DFT results

With r²SCAN+rVV10//rev-vdW-DF2, we obtain for CCHCO* → CHC* + CO* on Mo(110) (remark: not checked against measurements) a reaction energy at infinite separation of the adsorbed species of -0.70 eV.